Crystal & Case & Theory & mag. moment on the SiCl (atomic spheres, 10.31 fs) [μB] & mag. moment on the SiCl (atomic spheres, 23.69 fs) [μB] & mag. moment on the SiCl (atomic spheres, 36.5 fs) [μB] & mag. moment on the SiCl (atomic spheres, 54.1 fs) [μB] & mag. moment on the SiCl (atomic spheres, 73.9 fs) [μB] & mag. moment on the SiCl (atomic spheres, 98.1 fs) [μB] \\
\hline
Si0.5Ge0.5(100)-(2×1), with one H on each dimer atom, then modified (H replaced by Cl: 3.3 per nm²) & recoil ejection of SiCl from the surface, kick along the outward normal to the group SiCl as a whole, which has 3 Si-Ge bonds to the surface and whose Si lies 1.93 Å below the highest atom, 1.22 nm² cell at 0 K, one trajectory after a recoil of 8.046 eV & r2SCAN molecular dynamics & 0.00 & 0.00 & 0.00 & 0.10 & 0.00 & 0.00 \\